| Compound | Case | Method | Remark | Isotropic part of the ⁷⁵As hyperfine interaction [MHz] | b(⁷⁵As) (anisotropic hf term, A∥ = a + 2b) [MHz] |
|---|---|---|---|---|---|
| gallium monoarsenide | Sn dopant on an As site, charge 0, spin 1/2, about C1 symmetry, nucleus: As with 4 Ga at 2.44 to 2.46 Å, 4.06 Å from the atom with the most spin | DD-PBE0 on HSE06 geometries | probably depends on the cell's size; sensitive to the k-mesh; the isotropic part lacks core polarization | 7.41 | 17.2 |